GeSe, 2D sheet / DFT (PBE) / ionization potential (IP) 4.52 eV
BiSnSbSe4, 2D sheet / HSEsol (remark: doubtful) / ionization potential (IP) 5.88 eV